DFT results

Crystal & System & Theory & Remark & Result \\
\hline
nitrogen substituting for oxygen together with added hydrogen near the amorphous Al$_{2}$O$_{3}$/amorphous InGaZnO$_{4}$ interface & within non-crystalline InGaZnO$_{4}$, 0.6 Å from interface no. 2 & HSE06 & one site in one model; the passivant doesn't stay bonded at the defect; this method missed its lab check & isotropic N-14 hyperfine coupling of the atom with the most spin (charge state +1) 29.7 MHz \\
N on O's site near the interface of amorphous Al2O3 on amorphous InGaZn4O7 & 1.0 Å into the amorphous InGaZn4O7 from interface 1, at a site bonded to 1 Al + 2 Ga + 1 Zn & HSE06 & one site in one model; this method missed its lab check & isotropic N-14 hyperfine coupling of the atom with the most spin (charge state +2) 35.1 MHz \\